Simulation summary

When O9 P2 Sn4 (I-42m, no. 121) is calculated with r2SCAN+rVV10, the bulk modulus K is 28 GPa.

When Ca2 Mg1 P2 (Cmc21, no. 36) is calculated with r2SCAN, the bulk modulus K is 53 GPa.